formula & space group & case & theory & remark & result \\
\hline
MoSi2 & I4/mmm & free-standing 1.19 nm thick (101) film, 12 atomic layers, Si termination top and bottom, bulk-truncated d12(Si–Mo) = 0.99 Å, ordered N adatoms (7.4 nm⁻²) on the top face only & r2SCAN & partly reconstructed from the ideal cut & relaxed interlayer spacing (layers 1 and 2 from the top) 1.260 Å; relaxed interlayer spacing (layers 2 and 3 from the top) 1.125 Å; relaxed interlayer spacing (layers 3 and 4 from the top) 0.736 Å \\
HfN & Fm-3m & free-standing 0.39 nm thick (111) film, 3 atomic planes, top and bottom surfaces terminated by hafnium & r2SCAN & magnetic here, unlike the bulk, perhaps spuriously & relaxed interlayer spacing (layers 1 and 2 from the top) 1.244 Å; relaxed interlayer spacing (layers 2 and 3 from the top) 1.244 Å \\